DFT results

Compound  Symmetry  Case  Functional  Position of the highest occupied 4f level (r2SCAN+U) [eV]  Position of the lowest unoccupied 4f level (r2SCAN+U) [eV]
orthorhombic Gd3Si2O8Br  Ima2  U: 5, valence: 3  r2SCAN+U, with Gd³⁺ and U = 5 eV  -5.0  6.0
Pm2SCl2  R-3m  U: 5, valence: 3  r2SCAN+U, with Pm³⁺ and U = 5 eV  -7.1  0.60